| Crystal | Symmetry | Case | Functional | Remark | Result | experiment |
|---|---|---|---|---|---|---|
| PdSeS | P21/c | - | PBEsol | doubtful | length of lattice vector a 7.205 Å | - |
| Cu2Sb-type MnAlGe | P4/nmm | (100) surface, 7.7 Å film | LDA | - | total magnetic moment per atom 0.8 μB/atom | - |
| TiHfSi4 | F222 | - | PET-OMat-S (machine-learned potential) | - | E_form -0.5 eV atom⁻¹ | - |
| Cs2Rb2WSeO6 | P3 | - | PET-OMat-S+D3(BJ) (machine-learned potential) | - | G_H 6.68 GPa; VRH Young's modulus 18.06 GPa; stiffness matrix element C11 35.74 GPa; stiffness matrix element C12 16.93 GPa; stiffness matrix element C13 13.25 GPa; stiffness matrix element C33 27.10 GPa | - |
| PbSiGe2(11-20) surface | R3m | t_film = 6.3 Å | PBE | - | vacuum work function 4.2 eV | - |
| LiIrGa2 | Fm-3m | (110) surface, 8.5 Å film | optB86b-vdW | - | vacuum work function 4.4 eV | - |
| Ge2Si3 | C2/m | In substituting for Ge (next to 1 Ge and 3 Si), 1 in 12 | WC | doubtful: it includes the strain energy of another functional's geometry | substitution energy E_sub 1.0 eV | - |
| NbSi3C4 | R3m | neutral point defect V_Si (site 1 of 3), simulation box of 32 atoms | GFN1-xTB (tight binding) | doubtful: the average over energy may be far from the value at the Fermi level itself, and can even change the other way | mean density of states in a window of roughly ±0.4 eV centred on E_F 0.503 states/eV per atom | - |
| CsKTeCl6 | F-43m | - | GW (G0W0@PBEsol) | - | theoretical bandgap energy 4.4 eV | - |
| TeSe5 | P1 | neutral point defect Te_i, simulation box of 30 atoms | PBEsol | - | maximum host-atom displacement 2.605 Å | - |
| Sn3SiGe4 | P3m1 | neutral point defect V_Ge (site 2 of 4), simulation box of 32 atoms | PBEsol | - | average outward displacement of the defect's nearest neighbors -0.500 Å; maximum host-atom displacement 1.783 Å | - |
| SnTi3O8 | Immm | point defect N_O (site 1 of 3), doped with 12.5% nitrogen | HSE06 | - | theoretical maximum gap around the Fermi energy 2.037 eV; theoretical ε(lowest unoccupied) − ε(highest occupied) 2.037 eV; total spin moment m_s of the cell 1 Bohr magnetons; largest on-site spin moment 0.594 Bohr magnetons | - |
| Pd2InAs | Pmn21 | (100) surface, 7.1 Å film | LDA | - | vacuum work function 4.8 eV | - |
| Cd3S2Se | P3m1 | - | rev-vdW-DF2 | - | theoretical minimum direct energy gap 0.526 eV | - |
| alpha-Ge3N4 | - | point defect C_N (site 3 of 4), 1 in every 16 substituted | LDA | - | total spin moment m_s of the cell 1 Bohr magnetons; largest on-site spin moment 0.801 Bohr magnetons | - |
| ferroelectric LiNbO3 | R3c | - | LDA | - | theoretical bandgap energy 3.5 eV | optical gap = 3.78 eV (single crystal, indirect, non-reduced crystal, optical absorption) |
| Al4AsSb3 | Cm | (010) surface, 10.7 Å film | TPSS | - | ionization potential 5.0 eV | - |
| HfSSe | C2/m | nanosheet, 3 layers thick | r²SCAN+D3(BJ) | - | ionization potential 6.2 eV | - |
| NiRuSi | P-62m | - | PBEsol | - | mean density of states in a window of roughly ±0.2 eV centred on E_F 1.101 states/eV per atom | - |
| Hg2SeTe(11-20) surface | P3m1 | t_film = 6.6 Å | PBE+D3(BJ) | doubtful: it includes the strain energy of another functional's geometry | surface energy per unit area 0.3 J/m2 | - |
| Ta5Nb2C7 | C2/m | N substituting for C (site 2 of 4), 14.3% N | PBEsol | - | length of lattice vector a 9.931 Å; cell parameter along the b axis 4.427 Å; unit-cell parameter c 7.024 Å; average distance from the dopant site to its 6 nearest neighbors 2.249 Å; lattice volume change on a per-atom basis -0.524 % | - |
| Al5PAs4 | R3m | point defect S_P, 1 in every 4 substituted | PBE | - | substitution energy E_sub 0.4 eV | - |
| Fe2VTi(110) surface | P4/mmm | t_film = 6.1 Å | PET-OMat-S (machine-learned potential) | - | surface energy per unit area 2.4 J/m2 | - |
| Si(311) surface | - | 9.8 Å layer with hydrogen surface passivation | PBEsol | - | ionization potential 5.0 eV | - |